Calculated properties

According to SOGGA11, a neutral B interstitial in V5B2Ge (I4/mcm) (32-atom cell) has an average DOS within approximately ±0.4 eV of the Fermi level of 0.445 states/eV per atom. According to HSE06, a Mo_Au center in B11 TiAu (1/16 substitution) has an average DOS within approximately ±0.4 eV of the Fermi level of 0.403 states/eV per atom. According to r²SCAN, an Ir_Ta[0] center in tetragonal TaNb2Ir (#131) (supercell size: 32 atoms) has an average DOS within approximately ±0.4 eV of the Fermi level of 0.683 states/eV per atom. According to SOGGA11, a Pt_Au center in monoclinic CaY2Au2CuIn3 (#8) (1/6 substitution) has an average DOS within approximately ±0.4 eV of the Fermi level of 0.487 states/eV per atom. At the PBEsol level, orthorhombic MgY3Pd2CuAl2 (#38) shows an average DOS within approximately ±0.4 eV of the Fermi level of 0.631 states/eV per atom. At the PBEsol level, a Hf_Co[0] center (9-fold site) in trigonal HfCoAl (#157) (supercell size: 27 atoms) shows an average DOS within approximately ±0.4 eV of the Fermi level of 0.659 states/eV per atom. At the HSE06 level, a W_In center in rock-salt InP (#225) (6.25% W doping) shows an average DOS within approximately ±0.4 eV of the Fermi level of 0.257 states/eV per atom. At the PBEsol level, orthorhombic La2Au4Ga3Si (#21) (remark: doubtful: it relaxed to a cell whose proportions differ from the given one's by over 8%) shows an average DOS within approximately ±0.4 eV of the Fermi level of 0.501 states/eV per atom. According to PBEsol, a V_O[0] center (site 1 of 2) in orthorhombic La4Cu3S4O4 (#42) (supercell size: 30 atoms) (remark: doubtful: it relaxed to a cell whose proportions differ from the given one's by over 8%) has an average DOS within approximately ±0.4 eV of the Fermi level of 0.017 states/eV per atom. According to r2SCAN+rVV10, a Ge_Sb center in rhombohedral BaRh2Sb (#166) (1/8 substitution) has an average DOS within approximately ±0.4 eV of the Fermi level of 0.447 states/eV per atom. At the optB88-vdW level, a V_Sr[0] center in cubic Sr6Mg2N (#225) (supercell size: 36 atoms) shows an average DOS within approximately ±0.4 eV of the Fermi level of 0.956 states/eV per atom. At the r2SCAN+rVV10 level, a V_Si[0] center (site 1 of 3) in orthorhombic Ti13Si3 (#25) (supercell size: 32 atoms) shows an average DOS within approximately ±0.4 eV of the Fermi level of 0.954 states/eV per atom. At the PBEsol level, cubic MgLaCuZn (#216) shows an average DOS within approximately ±0.4 eV of the Fermi level of 0.539 states/eV per atom. According to HSE06, an In_P[0] center in trigonal In2GaP2As (#164) (supercell size: 24 atoms) has an average DOS within approximately ±0.4 eV of the Fermi level of 0.296 states/eV per atom. At the r2SCAN+SOC level, an Au_Ag center in cubic CaMgAgGa (#216) (1/8 substitution) shows an average DOS within approximately ±0.4 eV of the Fermi level of 0.411 states/eV per atom. At the optB86b-vdW level, tetragonal Ca2AlO4 (#139) shows an average DOS within approximately ±0.4 eV of the Fermi level of 0.737 states/eV per atom.